Simulation summary

Formula  System  Functional  Remark  Core-level S 2p3/2 binding-energy shift (relative to S bonded to H and C in gaseous MeSH) [eV]
(001)-oriented anatase TiO2 after surface hydroxylation (4.7 × 10¹⁴ terminal OH groups/cm²)  S atom (bonded to H and C, and to Ti of the surface) of intact adsorbed MeSH, surface coverage 0.78 nm⁻²  PBEsol ΔSCF on r2SCAN+rVV10 geometries  not checked against measurements; the real surface's full reconstruction is left out  -0.31